* monoclinic C7H4BrNO (No. 4): GW (G0W0@PBEsol) theoretical smallest direct gap 5.035 eV
* trigonal Ag2NaRbTe2 (No. 164): hybrid DFT (HSE06) theoretical smallest direct gap 1.270 eV
* tetragonal AgBiSe2 (No. 113): TASK theoretical smallest direct gap 1.067 eV
* CuAu-ordered In0.5Ga0.5P (No. 115): DFT (LDA) theoretical smallest direct gap 0.766 eV; vs measured: In0.5Ga0.5P (alloy, F-43m): band gap = 1.9 eV (298 K, direct, random alloy (disordered Ga/In))
* monoclinic Ge2Te5 (No. 12): B3LYP theoretical smallest direct gap 1.102 eV
* triclinic C20H10N2 (No. 2), at 2 GPa: rVV10 theoretical smallest direct gap 0.721 eV
* tetragonal BiMnFr (No. 129): SOGGA theoretical smallest direct gap 0.360 eV
* trigonal SnZrHfO6 (No. 156): TPSS theoretical smallest direct gap 3.238 eV
* Cu4Zn2SiGeS8 (Amm2): hybrid DFT (HSE06) theoretical smallest direct gap 1.947 eV
* rhombohedral Cu8SF6 (No. 148): hybrid DFT (HSE06) theoretical smallest direct gap 1.350 eV
* triclinic C10H6Cl2N2S2 (No. 2), at 3 GPa: r²SCAN+D3(BJ) theoretical smallest direct gap 2.399 eV
* tetragonal AlB4N5 (No. 82), uniaxial strain ε = +3% along [001]: WC theoretical smallest direct gap 4.293 eV
* BaZn2Si2O7 (Cmcm), +4.5% shear strain between [100] and [001]: GLLB-SC theoretical smallest direct gap 6.508 eV
* orthorhombic BiBa2Li2Sb (No. 74): evGW@r²SCAN theoretical smallest direct gap 0.842 eV
* AsNO (I212121), on the lattice of PNO: DD-r²SCANH theoretical smallest direct gap 6.264 eV
* BaCuBiS3 (P21/m), -0.75% uniaxial strain along [010]: hybrid DFT (HSE06) theoretical smallest direct gap 1.931 eV